First-principles data

BGO (Bi$_{4}$Ge$_{3}$O$_{12}$) was studied in r²SCAN+D3, where its ΔH$_{f}$ equals -1.63 eV atom⁻¹. Cr3Si-type V$_{3}$Ge was studied in r²SCAN+D3, where its ΔH$_{f}$ equals -0.41 eV atom⁻¹. Experiment gives it a formation enthalpy of -141.2 kJ/mol (cubic, 298 K). α-LiBO$_{2}$ was studied in BEEF-vdW, where its ΔH$_{f}$ equals -2.42 eV atom⁻¹. When it is measured, the formation enthalpy is -1019.2 kJ/mol (monoclinic, 298 K). Within vdW-DF-cx, ThCr2Si2-type BaPd$_{2}$As$_{2}$ is found to have a ΔH$_{f}$ of -0.79 eV atom⁻¹. FeSi-type RuGe was studied in r²SCAN+rVV10, where its ΔH$_{f}$ equals -0.28 eV atom⁻¹. KAg$_{2}$PS$_{4}$ [I-42m] was studied in RPBE, where its ΔH$_{f}$ equals -0.45 eV atom⁻¹. PbCrO$_{4}$ [P2$_{1}$/c] was studied in rVV10, where its ΔH$_{f}$ equals -1.85 eV atom⁻¹. Measurements on it find a formation enthalpy of -225.2 kcal/mol, or -1.628 eV/atom (single crystal, 298 K). A15 Nb$_{3}$Au was studied in r²SCAN+D4, where its ΔH$_{f}$ equals -0.13 eV atom⁻¹.